compound, case, theory, remark, "passivation energy referenced to molecular H2 (negative = exothermic, EF at mid-gap of Si0.75Ge0.25) [eV]"
In on Si's site with added H near the interface of pseudomorphic Si0.75Ge0.25 on Si(001), "within Si0.75Ge0.25, 3.4 Å from interface no. 1", HISS, one site in one model; not checked against measurements, 0.46